orthorhombic Ba-Ag compound Ba5Ag6 (space group Cmmm), neutral Ba vacancy | DFT-r2SCAN | change in total supercell magnetisation on introducing a vacancy 0.00 Bohr magnetons
rhombohedral copper iridium sulfide (Cu3Ir3S8) (space group R-3m), neutral Cu vacancy | DFT-r2SCAN | change in total supercell magnetisation on introducing a vacancy 0.00 Bohr magnetons
alpha-Al4SiC4, neutral Si vacancy | DFT-r2SCAN | change in total supercell magnetisation on introducing a vacancy 0.00 Bohr magnetons
ZnGa2GeN4 (space group I-42m), neutral Ga vacancy | DFT-r2SCAN | change in total supercell magnetisation on introducing a vacancy 3 Bohr magnetons
Zr3SiC2 (space group P63/mmc), neutral Si vacancy | DFT-r2SCAN | change in total supercell magnetisation on introducing a vacancy 0.00 Bohr magnetons
CuPdSe2 (space group Pmna), neutral Se vacancy | DFT-r2SCAN | change in total supercell magnetisation on introducing a vacancy 0.00 Bohr magnetons
rhombohedral lanthanum thorium nitride (La5Th3N8) (space group R-3m), neutral N vacancy | DFT-r2SCAN | change in total supercell magnetisation on introducing a vacancy 0.00 Bohr magnetons
SrCa3Hf4O12 (space group Pm), neutral O vacancy | DFT-r2SCAN | change in total supercell magnetisation on introducing a vacancy 0.00 Bohr magnetons
cubic strontium metagermanate, neutral Ge vacancy | DFT-r2SCAN (remark: unsure) | change in total supercell magnetisation on introducing a vacancy 0.00 Bohr magnetons
rhombohedral hafnium nickel silicide (HfNi6Si4) (space group R-3m), neutral Ni vacancy | DFT-r2SCAN | change in total supercell magnetisation on introducing a vacancy -0.96 Bohr magnetons
rhombohedral hafnium zirconium nitride (HfZrN2) (space group R-3m), neutral N vacancy | DFT-r2SCAN | change in total supercell magnetisation on introducing a vacancy 0.00 Bohr magnetons
orthorhombic Ba2Sb2O5 (space group Pnma), neutral Ba vacancy | DFT-r2SCAN | change in total supercell magnetisation on introducing a vacancy 0.99 Bohr magnetons